Compound  Symmetry  Case  Theory  Result
orthorhombic As1 Cl1 Ga2  Pmn2₁, no. 31  -  PBEsol  longest center-to-vertex distance in the Ga coordination polyhedron 2.815 Å
orthorhombic As3 Bi1 Ga3 In1  Amm2, no. 38  -  PBEsol  longest center-to-vertex distance in the Ga coordination polyhedron 2.698 Å
monoclinic Au1 Ga1 S1 Se1  Cm, no. 8  -1% equibiaxial strain in (001)  r2SCAN+D3(BJ)  longest center-to-vertex distance in the Ga coordination polyhedron 2.529 Å; lattice strain perpendicular to the (001) planes 1.536 %
monoclinic indium gallium oxide InGaO₃  Cm, no. 8  -3% equibiaxial strain in (100)  PBE  longest center-to-vertex distance in the Ga coordination polyhedron 2.184 Å; lattice strain perpendicular to the (100) planes 5.529 %